A neutral vacant titanium site (Va_{Ti}) (4-fold site) in trigonal Ti6GeSi2 (space group #157) (54-atom cell, from the pure elements) was studied in r2SCAN+SOC, where its formation enthalpy equals 2.58 eV.
Tin incorporated on the gallium sublattice (Sn_{Ga}) in rhombohedral Sc4Au2CuGa (space group #166) (1 in 4) was studied in TM, where its density of states within about 0.4 eV of the Fermi energy equals 0.797 states/eV per atom.
Within hybrid DFT (HSE06), the (100) surface of K2MnI5 (space group I4mm) (8.3 Å film) is found to have a computed electronic band gap of 0.94 eV.
Within DFT (PBEsol), the monoclinic Hf3Zr2N4(110) surface (space group #12) (12.1 Å film) is found to have a workfunction of 3.54 eV.
A neutral Si vacancy (site 3 of 4) in Ge3Si (space group Pm) (64-atom cell) was studied in hybrid DFT (HSE06), where its computed energy gap between occupied and unoccupied states equals 0.000 eV.
As substituting for Si in SiCl2 (space group Pnma) (1 in 8) was studied in HSE06+D3(BJ) (remark: doubtful), where its computed max. energy gap near E_F equals 1.702 eV, its net spin magnetisation per cell equals 0.000 μB and its highest spin magnetic moment among all atomic sites equals 0.000 μB.
Within r2SCAN+SOC, the monoclinic Ag4ZnIn2(100) surface (space group #12) (11.9 Å film) is found to have a workfunction of 3.96 eV.
Within DFT (PBEsol), Mn2FeGe (space group F-43m) (remark: doubtful) is found to have an average volume per atom of 11.2 Å3/atom.
A neutral In vacancy in ZrCoZnIn (space group F-43m) (32-atom cell) was studied in SOGGA, where its density of states within about 0.4 eV of the Fermi energy equals 0.815 states/eV per atom.
A sheet of SnZnS2 (space group P63mc) (4 layers) was studied in HISS, where its computed electronic band gap equals 0.00 eV.
Within DFT (r2SCAN), monoclinic MgCdZn2Se4 (space group #8) is found to have an average volume per atom of 25.0 Å3/atom.
Iridium incorporated on the rhodium sublattice (Ir_{Rh}) in tetragonal RhAl3 (space group #136) (1 in 8) was studied in PET-OMat-S (machine-learned potential), where its substitutional energy equals -0.03 eV.
Within hybrid DFT (HSE06), a (100) slab of strontium peroxide (SrO2) (about 10 Å thick, with S for the outermost O) is found to have a computed electronic band gap of 3.25 eV.
Within r2SCAN+SOC, gold incorporated on the ruthenium sublattice (Au_{Ru}) in trigonal Ta2Ru (space group #164) (1 in 12) is found to have a density of states within about 0.4 eV of the Fermi energy of 0.507 states/eV per atom.
Within hybrid DFT (HSE06), palladium incorporated on the copper sublattice (Pd_{Cu}) in 2H-copper aluminum oxide (1 in 8) is found to have a computed max. energy gap near E_F of 1.103 eV, a computed energy gap between occupied and unoccupied states of 0.936 eV, a net spin magnetisation per cell of 1 μB and a highest spin magnetic moment among all atomic sites of 0.443 μB.
Within DFT (r2SCAN), triclinic Mg3Cd4Se2Te5 (space group #1) is found to have a lattice parameter a of 4.522 Å, a lattice constant b of 7.809 Å and a c lattice constant of 13.46 Å.
A (001) slab of CsHg2GaSe4 (about 9 Å thick (on the ordered crystal's own axes), with Zn for the outermost Hg) was studied in DFT (PBEsol), where its nearest-neighbor distance averaged over all atoms equals 2.530 Å, its thickness d from the bottommost to the topmost atom equals 7.285 Å and its nearest-neighbor distance between a substituted site and the rest of the film equals 2.270 Å.
A neutral Ga-on-Al antisite (site 5 of 5) in GaAl7N8 (space group Amm2) (64-atom cell, from the pure elements) was studied in DFT-LDA (remark: doubtful: it includes the strain energy of another functional's geometry), where its formation enthalpy equals 2.35 eV.
Co substituting for Cu (site 2 of 2) in Cu3SiTe4 (space group I-42m) (1 in 12) was studied in DFT (r2SCAN), where its density of states within about 0.4 eV of the Fermi energy equals 0.391 states/eV per atom, its degree of spin polarisation around E_F equals 5.14 %, its net spin magnetisation per cell equals 2.467 μB and its highest spin magnetic moment among all atomic sites equals 2.192 μB.
Within r2SCAN+D3(BJ)-ATM, the (11-20) surface of Al3BN2P2 (space group P3m1) (6.6 Å film) is found to have a surface formation energy of 0.83 J/m2.
P substituting for O (site 2 of 2) in CaNi4O8 (space group R-3m) (12.5% P) was studied in DFT (r2SCAN) (remark: doubtful: the cells may differ in a second way, such as a distortion that only some of them made, so their differences needn't come from the stated change), where its computed energy gap between occupied and unoccupied states equals 0.150 eV.
Sulfur incorporated on the chlorine sublattice (S_{Cl}) in a sheet of Y2GeCl2 (1 in 14) was studied in PET-MAD-S 1.6 (machine-learned potential), where its substitutional energy equals 0.77 eV.
Bismuth incorporated on the titanium sublattice (Bi_{Ti}) in cubic TiRh3 (space group #221) (1 in 8) was studied in r2SCAN+SOC (remark: doubtful), where its substitutional energy equals 3.09 eV.
Cadmium incorporated on the indium sublattice (Cd_{In}) (site 1 of 2) in monoclinic YScInN3 (space group #5) (1 in 6) was studied in DFT (r2SCAN), where its substitutional energy equals 1.70 eV.
A neutral vacant iridium site (Va_{Ir}) in tetragonal Sc4IrZn3 (space group #123) (32-atom cell) was studied in DFT (r2SCAN), where its average outward movement of the atoms coordinating the defect site equals 0.026 Å and its greatest distance moved by any host atom equals 0.031 Å.
Within mBEEF, cobalt incorporated on the nickel sublattice (Co_{Ni}) in delta-Al3Ni2 (1 in 18) is found to have a density of states within about 0.4 eV of the Fermi energy of 0.288 states/eV per atom.
the monoclinic Sb5Se5S2(100) surface (space group #12) (6.6 Å film) was studied in hybrid DFT (HSE06) (remark: doubtful: it includes the strain energy of another functional's geometry), where its surface formation energy equals 0.24 J/m2.
Within hybrid DFT (HSE06), tetragonal In2GaAlN4 (space group #82) is found to have a computed max. energy gap near E_F of 2.079 eV and a computed energy gap between occupied and unoccupied states of 2.079 eV.
Ba2GeNAs (space group P21/m) was studied in hybrid DFT (HSE06), where its E_form equals -0.77 eV per atom.
tetragonal MgAg2Cu (space group #119) was studied in DFT (PBEsol), where its average volume per atom equals 15.6 Å3/atom.
two-layer pseudowollastonite (calcium metasilicate) was studied in hybrid DFT (HSE06), where its computed max. energy gap near E_F equals 6.522 eV and its computed energy gap between occupied and unoccupied states equals 6.522 eV.
the orthorhombic PbClBr(110) surface (space group #62) (7.8 Å film) was studied in DFT-LDA, where its electron affinity (EA) equals 3.76 eV.